DFT results

## the gas-phase dissociation TaCl4(NEt2)⁺ → TaCl4⁺ + NEt2
ωB97M-V//ωB97X-D3(BJ) results
remark: not checked against measurements; the ion is at best metastable
energy of dissociation at 0 K: 2.09 eV

## gas-phase dissociation Zr(NH2)(NMe2)2⁻ → Zr(NH2)(NMe2) + NMe2⁻
ωB97M-V//ωB97X-D3(BJ) results
remark: not checked against measurements; a ground state's spin is unsure; spin-contaminated
energy of dissociation at 0 K: 3.55 eV

## gas-phase dissociation Si(NH2)(NMe2)2⁺ → Si(NH2)(NMe2) + NMe2⁺
ωB97M-V//ωB97X-D3(BJ) results
remark: not checked against measurements; a ground state's spin is unsure; the ion is taken intact, though it has a lower isomer
energy of dissociation at 0 K: 5.64 eV

## the gas-phase dissociation ReO2H⁺ → ReO2⁺ + H
ωB97M-V//ωB97X-D3(BJ) results
remark: not checked against measurements; a ground state's spin is unsure
energy of dissociation at 0 K: 3.18 eV

## dissociation of gaseous IrCl(CO)3⁻ into IrCl(CO)2⁻ and CO
ωB97M-V//ωB97X-D3(BJ) results
remark: not checked against measurements
energy of dissociation at 0 K: 0.94 eV

## unimolecular decomposition SiOCl2⁻ → Cl + SiOCl⁻ in vacuum
ωB97M-V//ωB97X-D3(BJ) results
remark: not checked against measurements
energy of dissociation at 0 K: 2.88 eV

## gas-phase dissociation MoCpMe⁺ → MoMe + Cp⁺
ωB97M-V//ωB97X-D3(BJ) results
remark: not checked against measurements
energy of dissociation at 0 K: 5.49 eV

## reaction SiHCl⁺(g) → SiCl⁺(g) + H(g)
ωB97M-V//ωB97X-D3(BJ) results
remark: not checked against measurements
energy of dissociation at 0 K: 1.13 eV

## Se-atom loss from Se(SiH3)⁻ to give SiH3⁻ in the gas phase
ωB97M-V//ωB97X-D3(BJ) results
remark: not checked against measurements
energy of dissociation at 0 K: 4.34 eV

## gas-phase dissociation ZnH(NiPr2)⁺ → ZnH + NiPr2⁺ (rearranged)
ωB97M-V//ωB97X-D3(BJ) results
remark: not checked against measurements
energy of dissociation at 0 K: 0.97 eV

## gas-phase dissociation Al(OiPr)3⁻ → Al(OiPr)2⁻ + OiPr
ωB97M-V//ωB97X-D3(BJ) results
remark: not checked against measurements
energy of dissociation at 0 K: 3.45 eV

## gas-phase dissociation Mg(OH)(OMe)⁺ → Mg(OH) + OCH3⁺ (rearranged)
ωB97M-V//ωB97X-D3(BJ) results
remark: not checked against measurements
energy of dissociation at 0 K: 2.02 eV

## gas-phase dissociation SnPhCl3⁺ → SnPhCl2⁺ + Cl
ωB97M-V//ωB97X-D3(BJ) results
remark: not checked against measurements
energy of dissociation at 0 K: 1.74 eV

## the gas-phase dissociation Nb(vinyl)F4⁺ → Nb(vinyl)F3⁺ (rearranged) + F
ωB97M-V//ωB97X-D3(BJ) results
remark: not checked against measurements
energy of dissociation at 0 K: 2.98 eV

## gas-phase dissociation Al(vinyl)Cl⁺ → AlCl + C2H3⁺
ωB97M-V//ωB97X-D3(BJ) results
remark: not checked against measurements
energy of dissociation at 0 K: 3.25 eV

## the gas-phase dissociation C2HF3⁻ → CF2⁻ + CHF, parent molecule: trifluoroethylene
ωB97M-V//ωB97X-D3(BJ) results
remark: not checked against measurements; the ion is at best metastable
energy of dissociation at 0 K: 3.77 eV

## TiO + F⁺ dissociation channel of isolated TiOF⁺
ωB97M-V//ωB97X-D3(BJ) results
remark: not checked against measurements
energy of dissociation at 0 K: 15.41 eV

## gas-phase reaction CoHCl2⁻ → CoCl2 + H⁻
ωB97M-V//ωB97X-D3(BJ) results
remark: not checked against measurements
energy of dissociation at 0 K: 3.72 eV

## gas-phase dissociation Fe(iPr-amd)⁻ → Fe⁻ + iPr-amd, iPr-amd: N,N'-diisopropylacetamidinato
ωB97M-V//ωB97X-D3(BJ) results
remark: not checked against measurements
energy of dissociation at 0 K: 3.11 eV

## gas-phase dissociation Mo(MeCp)2⁻ → Mo(MeCp) + MeCp⁻
ωB97M-V//ωB97X-D3(BJ) results
remark: not checked against measurements
energy of dissociation at 0 K: 4.28 eV

## unimolecular dissociation pathway SnCl(NH2)⁻ → NH2⁻ + SnCl in vacuum
ωB97M-V//ωB97X-D3(BJ) results
remark: not checked against measurements
energy of dissociation at 0 K: 3.42 eV

## gas-phase dissociation AlMe2(OAc)⁺ → AlMe2 + OAc⁺ (rearranged)
ωB97M-V//ωB97X-D3(BJ) results
remark: not checked against measurements
energy of dissociation at 0 K: 4.91 eV

## gas-phase dissociation n-C3F7OCH3⁻ (in loosely held pieces) → C2F5 + CH3OCF2⁻ (rearranged), parent molecule: heptafluoropropyl methyl ether
ωB97M-V//ωB97X-D3(BJ) results
remark: not checked against measurements
energy of dissociation at 0 K: 0.79 eV

## GaH2(CO) + H⁺ dissociation channel of isolated GaH3(CO)⁺
ωB97M-V//ωB97X-D3(BJ) results
remark: not checked against measurements
energy of dissociation at 0 K: 6.89 eV